Computed values

Ca$_2$In (space group Pnma, no. 62)
functional: r²SCAN
energy below which phonons contribute half of the electrical resistivity at 77 K: 7.0 meV

CaRu2As2 (space group I4/mmm)
functional: r²SCAN
energy below which phonons contribute half of the electrical resistivity at 77 K: 11 meV

ThCoGa (space group P-62m)
functional: PBEsol with spin–orbit coupling
energy below which phonons contribute half of the electrical resistivity at 77 K: 13 meV

Sc$_8$C$_3$N (space group R$\bar{3}$m, no. 166)
functional: r²SCAN
energy below which phonons contribute half of the electrical resistivity at 77 K: 25 meV

Rh3Tl2S2 (space group R-3m)
functional: PBEsol with spin–orbit coupling
energy below which phonons contribute half of the electrical resistivity at 77 K: 9.7 meV

Li$_2$MgIn (space group Fm$\bar{3}$m, no. 225)
functional: r²SCAN
energy below which phonons contribute half of the electrical resistivity at 77 K: 9.5 meV

V$_3$B$_4$ (space group Immm, no. 71)
functional: r²SCAN
energy below which phonons contribute half of the electrical resistivity at 77 K: 35 meV

Nb$_5$S$_4$ (space group I4/m, no. 87)
functional: r²SCAN
energy below which phonons contribute half of the electrical resistivity at 77 K: 12 meV

ScZrSnC (space group P63mc)
functional: PBEsol with spin–orbit coupling
energy below which phonons contribute half of the electrical resistivity at 77 K: 13 meV

HfAsS (space group Immm, no. 71)
functional: PBEsol with spin–orbit coupling
energy below which phonons contribute half of the electrical resistivity at 77 K: 14 meV

Mg$_6$Al$_7$ (space group R$\bar{3}$m, no. 166)
functional: r²SCAN
energy below which phonons contribute half of the electrical resistivity at 77 K: 17 meV

TmCuAl (space group P$\bar{6}$2m, no. 189)
functional: r²SCAN
energy below which phonons contribute half of the electrical resistivity at 77 K: 11 meV

SrYPt$_2$As$_2$ (space group P6$_3$/mmc, no. 194)
functional: r²SCAN
energy below which phonons contribute half of the electrical resistivity at 77 K: 9.5 meV

Zr$_3$Cu$_4$Ge$_2$ (space group P$\bar{6}$2m, no. 189)
functional: r²SCAN
energy below which phonons contribute half of the electrical resistivity at 77 K: 16 meV

La$_3$RhIn$_3$Sn$_2$ (space group P$\bar{6}$2m, no. 189)
functional: PBEsol with spin–orbit coupling
energy below which phonons contribute half of the electrical resistivity at 77 K: 12 meV

NiAs-type PtBi (space group P6$_3$/mmc, no. 194)
functional: r²SCAN
energy below which phonons contribute half of the electrical resistivity at 77 K: 7.4 meV

AuCu3-type LaPd$_3$
functional: r²SCAN
energy below which phonons contribute half of the electrical resistivity at 77 K: 11 meV

DyMg (space group Pm-3m)
functional: r²SCAN
energy below which phonons contribute half of the electrical resistivity at 77 K: 7.7 meV

vasilite (Pd$_{16}$S$_7$)
functional: r²SCAN
energy below which phonons contribute half of the electrical resistivity at 77 K: 9.5 meV

Hf2Ni (space group I4/mcm)
functional: PBEsol with spin–orbit coupling
energy below which phonons contribute half of the electrical resistivity at 77 K: 10 meV

BaMg2Si2 (space group I4/mmm)
functional: r²SCAN
energy below which phonons contribute half of the electrical resistivity at 77 K: 17 meV

SrMg$_2$Ag (space group Cmcm, no. 63)
functional: r²SCAN
energy below which phonons contribute half of the electrical resistivity at 77 K: 10 meV

LaCu$_2$GaSi (space group P4/nmm, no. 129)
functional: r²SCAN
energy below which phonons contribute half of the electrical resistivity at 77 K: 12 meV

LaIr2Si2 (space group P4/nmm)
functional: PBEsol with spin–orbit coupling
energy below which phonons contribute half of the electrical resistivity at 77 K: 10 meV